Formula & Case & Theory & Remark & Nuclear quadrupole coupling constant C_Q of ⁶⁷Zn [MHz] & η (EFG) \\
\hline
amorphous InGaZnO4 of low density (4.75 g/cm³) & Zn atom (bonded to 4 O at 1.91 to 2.18 Å), defect-free, quenched sample 7 & DFT-r2SCAN & such values missed their lab check; a learned potential made the glass & 26.1 & 0.60 \\